First-principles data

HfO2(-111) (monoclinic, fluorinated, F coverage 18.3 nm⁻²), surface Hf atom (bonded to 4 F and O, and to O and C of the adsorbate; 0.2 Å below the adsorbate-free surface's top heavy atom) beside intact adsorbed AlMe2(OiPr), coverage 0.76 per nm² by PBEsol ΔSCF on r²SCAN+rVV10 geometries (remark: its lab check passed, but had no case like this; the surface is metastable, as it has a lower form; a bond of the surface opens; less sure, as electrons probably drifted into a level that the hole pulls down; less sure for a transition metal in a compound) → core-level Hf 4f7/2 binding-energy shift (relative to the substrate's own line) 1.15 eV